DFT results

When a (311)-oriented L12 PtNi$_{3}$ surface (6.5 Å film) is calculated with PBEsol, the surface energy per unit area is 2.55 J/m^2.
When the (010) surface of Cu2HfS3 (P21/m) (7.3 Å film) is calculated with r2SCAN+D3(BJ), the surface energy per unit area is 0.73 J/m^2.
We ran vdW-DF2 on a (100)-oriented Co$_{4}$Ni surface (C2/m, monoclinic) (7.1 Å film) (remark: doubtful: it includes the strain energy of another functional's geometry) and found that its surface energy per unit area is 2.01 J/m^2.
We ran PBEsol on a (100)-oriented BaCuSn surface (P4/nmm, tetragonal) (4.7 Å film) and found that its surface energy per unit area is 0.66 J/m^2.
We ran r2SCAN on a (10$\bar{1}$0)-oriented Mn$_{3}$Ni surface (P6$_{3}$/mmc, hexagonal) (12.8 Å film) and found that its surface energy per unit area is 2.97 J/m^2.
When a (10$\bar{1}$0)-oriented Ti$_{3}$Ir$_{2}$In$_{3}$ surface (P$\bar{6}$2m, hexagonal) (19.0 Å film) is calculated with r2SCAN, the surface energy per unit area is 1.87 J/m^2.
We ran HSE06 on a (10$\bar{1}$0)-oriented HfNb$_{2}$C$_{3}$ surface (P$\bar{3}$m1, trigonal) (5.5 Å film) (remark: doubtful: it includes the strain energy of another functional's geometry) and found that its surface energy per unit area is 3.87 J/m^2.
When the (100) surface of GeSiC (I-4m2) (5.0 Å film) is calculated with r2SCAN+D3(BJ), the surface energy per unit area is 1.80 J/m^2.